First-principles data

Within r²SCAN, ScRu2RhGa4 in R-3m is found to have a plasma frequency of 4.67 eV, a rms Fermi velocity of 6.77 ×10⁵ m/s, a resistivity times mean free path of 15.5 ×10⁻¹⁶ Ω m², a lowest plasma frequency of 2.60 eV, a highest plasma frequency of 5.42 eV and a resistivity times mean free path along best axis of 11.5 ×10⁻¹⁶ Ω m².
CaAg3Al3 in P21/m was studied in r²SCAN, where its plasma frequency equals 4.96 eV, its rms Fermi velocity equals 7.49 ×10⁵ m/s, its resistivity times mean free path equals 15.9 ×10⁻¹⁶ Ω m², its lowest plasma frequency equals 4.33 eV, its highest plasma frequency equals 5.66 eV and its resistivity times mean free path along best axis equals 11.9 ×10⁻¹⁶ Ω m².